Calculated properties

| Formula | Theory | Result |
|---|---|---|
| Zn2SnO4(001) [spinel (100)]/CaPtO3(011) | r2SCAN+rVV10 with HSE06 band edges | valence-band offset (Zn2SnO4 minus CaPtO3) -0.67 eV; conduction-band offset (Zn2SnO4 minus CaPtO3) -0.96 eV |
| La4Ti3O12(10-14)/TiO2(112) [I41/amd] | r2SCAN+rVV10 with HSE06 band edges | valence-band offset (La4Ti3O12 minus TiO2) 0.06 eV; conduction-band offset (La4Ti3O12 minus TiO2) 0.96 eV |
| Zn0.5625Mg0.4375Se0.9375Te0.0625–Hg0.3125Zn0.0625Cd0.625S heterointerface, strained to InP (001) | HSE06+SOC | conduction-band offset (Hg0.3125Zn0.0625Cd0.625S minus Zn0.5625Mg0.4375Se0.9375Te0.0625) -1.125 eV; valence-band offset (Zn0.5625Mg0.4375Se0.9375Te0.0625 minus Hg0.3125Zn0.0625Cd0.625S) 0.151 eV; calculated band gap E_g of Zn0.5625Mg0.4375Se0.9375Te0.0625 2.487 eV; calculated band gap E_g of Hg0.3125Zn0.0625Cd0.625S 1.512 eV |
| P4/nmm Ba2OTe(001) on C2/m In2Si2O7(110) | r2SCAN+rVV10 | work of separation W_sep 0.60 J/m2; shortest nearest-neighbor distance across the interface 2.75 Å; interfacial dipole -1.45 eV |